Calculated properties

| compound | case | method | remark | result |
|---|---|---|---|---|
| interstitial O at the metastable form of the Σ5 (310)[001] symmetric tilt grain boundary in θ-CuAl2 | 1 solute atom per 0.91 nm² | RPBE | not checked against measurements; a lower structure may exist; the fracture surfaces are metastable | free-surface minus interface segregation energy per solute atom (Rice-Wang, negative = embrittling), with the most stable site on either fracture surface -0.33 eV |
| Pt at the (530)[001] Σ17 symmetric tilt GB in bcc Mo | 1 solute atom per 0.87 nm² | DFT (r2SCAN) | only its sign was checked against measurements | free-surface minus interface segregation energy per solute atom (Rice-Wang, negative = embrittling), with the most stable site on either fracture surface -0.38 eV; change in work of separation per area, solute in the most favourable surface site on either side of the fracture -0.07 J/m^2 |